Computed values

| Crystal | Case | Functional | Remark | Result |
|---|---|---|---|---|
| CuCl(110) | reaction Cu* + Cl* + DME(g) → Cu vacancy + CuCl(DME)(g) (DME = 1,2-dimethoxyethane) at a top Cu atom (originally bonded to 3 Cl), 1.60 nm² cell | RPBE//r2SCAN+rVV10 | not checked against measurements; the whole slab distorted, so it may not be the real surface | energy change of the overall reaction per etched atom 0.60 eV |
| non-crystalline Ru24Ta36N40 | melted and then quenched | r2SCAN on PBEsol geometries | not fully relaxed; a learned potential made the glass | electronic density of states at the Fermi energy 0.36 states/(eV atom) |
| dissociation of adsorbed Si2Cl6 into 2 SiCl3* on Si-terminated CoSi2(111) precovered with 1.8 PF3 nm⁻² | surface cell area 1.12 nm² | harmonic transition-state theory on RPBE//rev-vdW-DF2 | a lower path, on which other bonds change too, may exist; only an estimate, as no saddle converged; may be too fast, as any rise to the separated fragments isn't counted; the reactant is unbound in this method, so this means little | 200 °C forward rate constant, log10(k/s⁻¹) -22.5; 300 °C forward rate constant, log10(k/s⁻¹) -16.5; 400 °C forward rate constant, log10(k/s⁻¹) -12.2 |
| SiO2 on a 4H-SiC(1-100) substrate | Si atom (bonded to 3 O at 1.59 to 1.91 Å and 1 C at 1.87 Å; 2.7 Å from the defect's centre; 0.7 Å into the amorphous SiO2 from the interface) at an O vacancy (charge +2; 0.3 Å into the amorphous SiO2 from the interface) in a stack | HSE06 ΔSCF | atoms' shifts narrowly missed their lab check; one small model of the interface; the frozen core made Si's shifts 12% too large in test molecules | defect-induced shift in the Si 2p binding energy of the same atom 1.93 eV |